1. low-density a-InGaZnO4 model with ρ = 5.24 g·cm⁻³, In atom (with a share of the trapped electrons; neighbours O at 2.10, 2.12, 2.16 and 2.27 Å; nearest metal In at 2.67 Å; 4.92 Å from the defect) at interstitial H (charge -1; as a hydroxyl; nearest metals Ga at 2.6 Å, In at 2.7 Å, In at 2.7 Å, In at 2.9 Å and Zn at 3.0 Å): DFT (r2SCAN) (remark: a learned potential made the glass; metals trap two of the electrons, and in HSE06 such forms are almost never as stable as charge +1; includes a lasting rearrangement of the glass) change in atomic-sphere s occupancy Δns (same atom, with the defect minus without) 0.07